Compound; System; Method; Remark; Bond dissociation energy at 0 K [eV]
gas-phase dissociation TaF5(py) → TaF5 + pyridine; py: pyridine; PBE0-D3(BJ)//ωB97X-D3(BJ); not checked against measurements; 1.39